First-principles data

Task: estimate the PW6B95-D3(BJ)//ωB97X-D3(BJ) result for the gas-phase ligand exchange Pt(CH3)2(cod) + SiH2Cl2 → Pt(CH3)(cod)Cl + SiH2ClCH3 (cod: 1,5-cyclooctadiene) (remark: not checked against measurements; part of the path wasn't followed, so the barrier may be higher).
Answer: enthalpy of the singlet transition state relative to the separated reactants at 298 K 102.0 kJ mol⁻¹

Q: What does CCSD(T)//ωB97X-D3(BJ) give for the reaction Zn(C₂H₅)₂(g) + SiH₂Cl₂(g) → Zn(SiHCl₂)(C₂H₅)(g) + C₂H₆(g) (remark: not checked against measurements; its basis overbinds saddles with such heavy atoms, so the barrier is probably too low)?
A: The enthalpy of the singlet transition state relative to the separated reactants at 298 K is 152.7 kJ mol⁻¹.

Task: estimate the r2SCAN-D4//PBE0-D3(BJ) result for the gas-phase reaction CoBr2 + SiH4 → CoHBr + SiH3Br (remark: not checked against measurements; the saddle lies below the separated products; oxidative addition wasn't searched).
Answer: Δ‡H (one step, 298 K, from separated reactants) 67.1 kJ mol⁻¹

Q: What does CCSD(T)//PBE0-D3(BJ) give for the gas-phase reaction SiF3(NMe2) → SiHF3 + MeN=CH2 (remark: not checked against measurements)?
A: The H_TS − H_reactants at 298 K, single step is 335.3 kJ mol⁻¹.

Q: What does PW6B95-D3(BJ)//ωB97X-D3(BJ) give for the vapor-phase oxidative addition (OA) step W(CO)₅ + NH₃ → WH(NH₂)(CO)₅ (remark: the same calculation in ωB97M-V missed its lab check on activation energies)?
A: The enthalpy of the singlet transition state relative to the separated reactants at 298 K is 87.5 kJ mol⁻¹.

Q: What does r2SCAN-D4//PBE0-D3(BJ) give for the gas-phase reaction Se(NiPr2)2 → Se(NHiPr)(NiPr2) + propene (remark: not checked against measurements)?
A: The H_TS − H_reactants at 298 K, single step is 245.1 kJ mol⁻¹.

Q: What does ωB97M(2)//PBE0-D3(BJ) give for the gas-phase reaction Ge2H6 + HF → GeH2(GeH3)F + H2 (remark: not checked against measurements; the barrier from the reactants' complex may be much higher)?
A: The Δ‡H (one step, 298 K, from separated reactants) is 161.3 kJ mol⁻¹.

Task: estimate the r2SCAN-D4//PBE0-D3(BJ) result for the gas-phase reaction SiPh(OMe)3 + HF → SiF(OMe)3 + C6H6 (remark: not checked against measurements; the barrier from the reactants' complex may be much higher).
Answer: Δ‡H (one step, 298 K, from separated reactants) 92.1 kJ mol⁻¹

Task: estimate the ωB97M(2)//PBE0-D3(BJ) result for the gas-phase reaction SiMe3(OEt) + HF → SiMe3F + EtOH (remark: not checked against measurements; the barrier from the reactants' complex may be much higher).
Answer: Δ‡H (one step, 298 K, from separated reactants) 70.6 kJ mol⁻¹

Task: estimate the PW6B95-D3(BJ)//ωB97X-D3(BJ) result for the vapor-phase ligand metathesis of VOCl₃ with Zn(C₂H₅)₂ giving VO(C₂H₅)Cl₂ and Zn(C₂H₅)Cl (remark: not checked against measurements).
Answer: enthalpy of the singlet transition state relative to the separated reactants at 298 K 4.1 kJ mol⁻¹

Q: What does PBE0-D3(BJ) give for the gas-phase reaction BH2(NEtMe) → BH3 + MeN=CHMe (remark: not checked against measurements; the saddle lies below the separated products)?
A: The H_TS − H_reactants at 298 K, single step is 204.6 kJ mol⁻¹ and the ΔS^‡ for one step at 298 K, 1 bar is -2 J/(mol K).

Task: estimate the PBE0-D3(BJ) result for the gas-phase reaction GaMe2(NiPr2) → GaHMe2 + iPrN=CMe2 (remark: not checked against measurements).
Answer: H_TS − H_reactants at 298 K, single step 131.0 kJ mol⁻¹ and ΔS^‡ for one step at 298 K, 1 bar -11 J/(mol K)